Computed values

* GeTe2 (I-42d): Boltzmann transport with scattering in proportion to the density of states (r2SCAN's bands fitted to HSE06's, with spin-orbit coupling) Seebeck coefficient with 10²¹ electrons per cm³ at 600 K, with scattering in proportion to the density of states 10 μV/K, Seebeck coefficient with 10²¹ holes per cm³ at 600 K, with scattering in proportion to the density of states 8 μV/K
* SnCdK₂ (Cmcm, orthorhombic), temperature: 600, bands: hse06, carriers: electrons, doping: 19: r2SCAN's bands fitted to HSE06's (with spin-orbit coupling) band gap of the bands used, in HSE06 with spin-orbit coupling 0.30 eV
* magnesium ditelluride (MgTe₂) (Pnnm, orthorhombic), temperature: 300: Boltzmann equation in the hybrid HSE06 mean lattice thermal conductivity at 300 K by the Boltzmann equation in HSE06 3.72 W/(m K), lattice thermal conductivity in its worst direction at 300 K by the Boltzmann equation in HSE06 2.91 W/(m K), ratio of the best direction's lattice thermal conductivity to the worst's at 300 K by the Boltzmann equation in HSE06 1.73, mean width of the phonons, as a share of their frequency, at 300 K by the Boltzmann equation in HSE06 2.27 %, share of the lattice thermal conductivity that is tunnelling between modes at 300 K by the Boltzmann equation in HSE06 2.08 %
* Ni₄Co (I4/m, tetragonal), transition: Curie: r2SCAN disordered spins mean-field Curie temperature from disordered spins 3183 K
* HfTiN2 (R-3m): r2SCAN, from the Fermi surface mean plasma frequency 6.98 eV
* CuTlPTeSe₂ (P2₁/c, monoclinic): HSE06 calculated least direct gap 2.24 eV, calculated band gap with spin-orbit coupling 2.13 eV
* Bi₃Sb₆Te (R3m, rhombohedral): r2SCAN+rVV10 formation energy 0.04 eV per atom
* InNb₃TiZr (P4mm, tetragonal): r2SCAN+rVV10 shear modulus 30 GPa, Young's modulus 85 GPa
* Rb₂Te₂ (Pbam, orthorhombic): r2SCAN+rVV10 bulk modulus 17 GPa
* Ag₂TeCl₆ (P-31m, trigonal): PBEsol, on the structure from r2SCAN+rVV10, of the electrons alone, at long wavelengths refractive index in PBEsol 2.636, birefringence in PBEsol 0.130
* SbNOF₆ (P2₁, monoclinic): r2SCAN+rVV10 formation energy -1.92 eV per atom
* Ga₄NiCu₉Li₂S₁₆ (I-42m, tetragonal): r2SCAN largest atomic moment 1.16 μB, magnetisation 0.05 T, size of the spin polarisation at Fermi level 10 %, lead of parallel spins over the best other order 6 meV per magnetic atom